Calculated properties

AlAg₂Ti, (110) slab, t ≈ 8 Å, outermost Ti atoms replaced with Nb by r2SCAN meta-GGA => vacuum work function 4.37 eV
cubic AlRh₂Mg in Fm3̄m by PBEsol+DMFT => largest paramagnetic-state d-shell local moment at long times 0.037 μB, highest instantaneous on-site magnetic moment of the d electrons 1.070 μB, m*/m_band 1.094